Zr4Pt2N (space group No. 227) by r²SCAN -> G 77 GPa, Young's modulus (Y) 203 GPa
Sr3PtP4 (space group No. 71) by PBEsol -> K0 65 GPa
YAu2 (space group I4/mmm) by r2SCAN+rVV10 -> magnetic moment 0.00 Bohr magnetons per atom
LaZnGa3 (space group No. 107) by r²SCAN -> K0 77 GPa
BaLaTi2O6 (space group No. 123) by r²SCAN -> ΔHf -3.50 eV atom⁻¹
V3Si2O8 (space group No. 14) by r²SCAN -> ΔHf -2.73 eV atom⁻¹
K3NaSn3Se8 (space group No. 125), As(Se) by r2SCAN+rVV10, against HSE06's band edges -> depth of the deepest CTL from the closest band edge 1.13 eV, EC − ED 2.04 eV, dopant acceptor level above the VBM 1.13 eV
distrontium germanide (Sr2Ge) (space group No. 225) by HSE06 -> theoretical minimum direct band gap 0.76 eV
GdCoGa2 (space group No. 65) by r²SCAN -> G 48 GPa, Young's modulus (Y) 123 GPa
ZrFeSi (space group No. 62), (101) surface plane by r²SCAN (remark: on (101), next to Zr) -> dissociation barrier of adsorbed H2 (r2SCAN) 0.02 eV, r2SCAN transition-state energy for H2 dissociation -0.33 eV
Sr2Au3Cd5 (space group Cmc21) by r2SCAN+rVV10 -> cell volume per atom 23.6 Å³/atom
RbGeIO6 (space group No. 149) by r²SCAN -> cell volume per atom 15.7 Å³/atom
CuPtSbS3 (space group P212121) by HSE06 -> theoretical minimum direct band gap 1.64 eV, calculated density 6.51 g/cc, energy relative to competing phases -23 meV/atom
LuAP (LuAP), (100) surface plane by HSE06, as a correction to r2SCAN (remark: about 0.6 eV less on a face of like energy) -> ionization energy I from DFT-HSE06 7.80 eV, E_vac − EC (HSE06) 0.04 eV
chalcopyrite cadmium germanium phosphide (space group No. 122), (110) surface plane by the study of adsorption in HSE06+D4 (starting from r2SCAN's structures) -> energy of adsorption of CO from the D4-corrected HSE06 hybrid functional -0.36 eV
La15Cu16InO48 (space group No. 146) by r2SCAN+U -> calculated density 7.18 g/cc, energy relative to competing phases 32 meV/atom
Ta2Nb2Ru (space group R-3m), no spin by r²SCAN -> theoretical band gap 0.00 eV
Co8NbRh15S32 (space group No. 8) by r²SCAN -> ΔHf -0.64 eV atom⁻¹
MgScAlO4 (space group No. 11) by r²SCAN -> self-trapping energy EST of a hole 0.816 eV, hole polaron level above the VBM 2.24 eV
KZnP (space group No. 194) by an optimally tuned hybrid (PBE-based, with a spin-orbit correction) -> theoretical lowest direct band gap minus fundamental band gap from the optimally tuned hybrid 0.00 eV
SrCaLaBiO6 (space group Pc) by r2SCAN+rVV10 -> dominant facet family's share of the equilibrium crystal shape (ECS) area 30 %
PbMg28Cd2ZnO32 (space group No. 139) by r2SCANh -> ΔHf -2.69 eV atom⁻¹
IrO2 (space group P42/mnm), (210) surface by r2SCAN+rVV10 -> work function Φ 5.76 eV
Ti3Ni4Zn (space group No. 166), (01-15) surface plane, no spin by r²SCAN -> work function Φ 3.76 eV
hexagonal rubidium magnesium fluoride (space group No. 194) by r2SCAN+rVV10 -> K0 69 GPa
Sr7Al12ZrO24Se2 (space group No. 8) by HSE06 -> theoretical band gap 0.53 eV
RuGe53 (space group No. 216) by r²SCAN -> cell volume per atom 22.8 Å³/atom
Ga27As26N (space group No. 1) by HSE06 -> theoretical electronic band gap Eg with SOC included 0.90 eV, calculated density 5.28 g/cc, energy relative to competing phases 30 meV/atom
AgGa (space group Pmmn), (010) surface by r²SCAN -> H2O adsorption energy ΔE_ads in the molecular state from r2SCAN -0.15 eV
Y2Ni16Zn (space group R3m) by r²SCAN -> mean formation energy of a set of vacancies 1.27 eV
Cd8Si8Sb15Te (space group No. 5) by PBEsol -> K0 47 GPa
FeCo3Al2 (space group No. 123), (102) surface plane by r²SCAN -> work function Φ 4.42 eV